a single Cu adatom on Cu(100) under 3% of biaxial tension was studied in PBEsol (remark: the same calculation in r2SCAN+rVV10 missed its lab check on metal adatoms), where its adsorption energy from the free atom (negative if bound) equals -3.426 eV.